crystal	space group	functional	result
ZrTi₂SSe₅	Cm	r2SCAN+D3(BJ)	mean Ti–neighbor distance (6 nearest neighbors) 2.542 Å
Mg₃ZrTi₂N₆	C2/m	HSE06	mean Ti–neighbor distance (6 nearest neighbors) 2.093 Å; mean Zr–neighbor distance (6 nearest neighbors) 2.172 Å